Calculated properties

## La2Au4GaSn3 in P-4m2
r²SCAN results
unscreened plasma energy of free electrons: 4.74 eV
least unscreened plasma energy over polarisations: 3.95 eV
lowest plasmon: 12.02 eV
sunlight absorbed by an opaque piece: 42 %
daylight through a 10 nm film: 23 %
width of hyperbolic range: 0.00 eV

## VW2Mo5 in I4/mmm
r²SCAN results
unscreened plasma energy of free electrons: 7.62 eV
lowest plasmon: 10.84 eV
plasmonic quality −ε1/ε2 at 633 nm: 0.09
sunlight absorbed by an opaque piece: 35 %
daylight through a 10 nm film: 16 %
width of hyperbolic range: 0.00 eV

## YbVO3 in P-1
r2SCAN+U results
unscreened plasma energy of free electrons: 0.39 eV
least unscreened plasma energy over polarisations: 0.26 eV
lowest plasmon: 14.19 eV
sunlight absorbed by an opaque piece: 82 %
daylight through a 10 nm film: 89 %
width of hyperbolic range: 0.00 eV

## Sc4O3N in Pm-3m
r²SCAN results
unscreened plasma energy of free electrons: 6.42 eV
lowest plasmon: 3.23 eV
width of clear window above plasmon: 0.58 eV
plasmonic quality −ε1/ε2 at 633 nm: 6.3
sunlight absorbed by an opaque piece: 14 %
daylight through a 10 nm film: 78 %

## ScMg in P4/nmm
r²SCAN results
unscreened plasma energy of free electrons: 3.85 eV
least unscreened plasma energy over polarisations: 2.39 eV
lowest plasmon: 12.05 eV
plasmonic quality −ε1/ε2 at 633 nm: 0.28
sunlight absorbed by an opaque piece: 37 %
daylight through a 10 nm film: 24 %

## Sr2Ag3Au in Cm
r²SCAN results
unscreened plasma energy of free electrons: 4.43 eV
least unscreened plasma energy over polarisations: 3.93 eV
lowest plasmon: 7.41 eV
plasmonic quality −ε1/ε2 at 633 nm: 0.40
sunlight absorbed by an opaque piece: 37 %
daylight through a 10 nm film: 33 %

## Ta2WTe6 in C2/m
r2SCAN+rVV10 results
unscreened plasma energy of free electrons: 1.55 eV
least unscreened plasma energy over polarisations: 1.13 eV
lowest plasmon: 18.89 eV
sunlight absorbed by an opaque piece: 60 %
daylight through a 10 nm film: 34 %
width of hyperbolic range: 0.00 eV

## Sc3AlSi2 in Immm
r²SCAN results
unscreened plasma energy of free electrons: 3.26 eV
least unscreened plasma energy over polarisations: 2.15 eV
lowest plasmon: 15.69 eV
sunlight absorbed by an opaque piece: 50 %
daylight through a 10 nm film: 32 %
width of hyperbolic range: 0.00 eV

## Li2Pd3P in R-3m
r²SCAN results
unscreened plasma energy of free electrons: 4.57 eV
least unscreened plasma energy over polarisations: 4.36 eV
lowest plasmon: 17.47 eV
sunlight absorbed by an opaque piece: 45 %
daylight through a 10 nm film: 32 %
width of hyperbolic range: 0.00 eV

## Sc3Ni3In in Cmcm
r²SCAN results
unscreened plasma energy of free electrons: 3.16 eV
least unscreened plasma energy over polarisations: 2.09 eV
lowest plasmon: 13.35 eV
plasmonic quality −ε1/ε2 at 633 nm: 0.05
sunlight absorbed by an opaque piece: 41 %
daylight through a 10 nm film: 25 %

## Sr2Au6Sn3 in P-62m
r²SCAN results
unscreened plasma energy of free electrons: 3.69 eV
least unscreened plasma energy over polarisations: 3.12 eV
lowest plasmon: 11.09 eV
plasmonic quality −ε1/ε2 at 633 nm: 0.39
sunlight absorbed by an opaque piece: 38 %
daylight through a 10 nm film: 34 %

## Rh8Ir in I4/mmm
r²SCAN results
unscreened plasma energy of free electrons: 8.23 eV
lowest plasmon: 9.08 eV
plasmonic quality −ε1/ε2 at 633 nm: 1.1
sunlight absorbed by an opaque piece: 16 %
daylight through a 10 nm film: 10 %
width of hyperbolic range: 0.00 eV